DFT results

At the r2SCAN+U level, AsHMn2O5 (Pnnm, #58) (at 300 K) shows a percent 4-phonon contribution to τ⁻¹ of heat-carrying phonons of 13 and an off-diagonal contribution to lattice thermal conductivity in percent of 16.
At the HSE06 + spin-orbit coupling level, Ag2GeHgS2Se2 (Fmm2, #42) shows a S_a (undoped, 600 K) of -226 μV/K, a S_a (undoped, 900 K) of -143 μV/K, an intrinsic b-axis thermopower at 600 K of -666 μV/K, an intrinsic b-axis thermopower at 900 K of -440 μV/K, an undoped thermopower at 600 K with ∇T along c of -581 μV/K and an undoped thermopower at 900 K with ∇T along c of -388 μV/K.
At the r²SCAN level, AlAu2In3 (P-4m2, #115) shows an Au-site V_zz of -1.67 ×10²¹ V/m², an Au quadrupolar asymmetry parameter η_Q of 0.42, an Au quadrupolar coupling constant C_Q (absolute value) of 22.1 MHz and an Au NQR frequency ν_NQR (highest line) of 11.4 MHz.
At the r²SCAN level, La3P4Pd4 (Immm, #71) shows a CIELAB a* (+ red, − green) of 1 and a yellowness (b*) of 5.
According to r2SCAN+rVV10 with HSE06 band edges, interstitial Mo in WMoSe4 (Cmm2) (remark: further charges may be stable) has a (+2/+1) charge transition level above the VBM of 0.44 eV and a (+2/+1) charge transition level below the CBM of 1.05 eV.
At the r²SCAN level, Ti3MnAl2 (Cmmm) shows a mean spins by Hirshfeld partitioning (Mn) of 0.63 μB.
At the r2SCAN+U level, As2CaFeO10Zn (P-1, #2) shows a largest spin magnetic moment in an atom-centered sphere of 3.93 Bohr magnetons.
According to r²SCAN, CoFeTe4 (P21/c) has a magnetic moment of 0.50 μB/atom.
According to HSE06, Cl on O's site in In3PO4 (P63) (site 6c at 0.13 0.55 0.62) has a (+1/-1) charge transition level above the VBM of 0.58 eV and a (+1/-1) charge transition level below the CBM of 0.61 eV.
At the r²SCAN level, NbMnCoIr (Pmmm) shows a Co quadrupolar asymmetry parameter η_Q of 0.21.
According to r2SCAN+U, KPbFeOF6 (P21/m) has an absolute local spin moment on Fe including SOC of 4.03 Bohr magnetons and an absolute local spin moment on O including SOC of 0.57 Bohr magnetons.
At the r2SCAN + spin-orbit coupling level, AlCrZr (Imma, #74) shows a μ_orb of Zr (spins ∥ b) of -0.023 Bohr magnetons, a μ_orb of Cr (spins ∥ b) of -0.019 Bohr magnetons, an orbital magnetic moment of zirconium with spins along c of -0.018 Bohr magnetons and an orbital magnetic moment of chromium with spins along c of -0.019 Bohr magnetons.
According to r²SCAN, YWN3 (Pm) has a √⟨u²⟩ per Cartesian component for Y at 298 K of 0.067 angstrom, a √⟨u²⟩ per Cartesian component for W at 298 K of 0.060 angstrom and a √⟨u²⟩ per Cartesian component for N at 298 K of 0.080 angstrom.
According to r²SCAN, BBrN2Sr2 (R-3m, #166) (at 300 K) has a cutoff frequency for 50% of the phonon heat transport of 70 cm-1 and a cutoff frequency for 90% of the phonon heat transport of 126 cm-1.
At the r²SCAN level, Bi2Ti4W (I4/mcm, #140) shows a Curie–Weiss temperature of -17 K.
At the r²SCAN level, Au2Ca8Pd (C2/m, #12) shows an Au-site V_zz of 3.06 ×10²¹ V/m² and an Au quadrupolar asymmetry parameter η_Q of 0.24.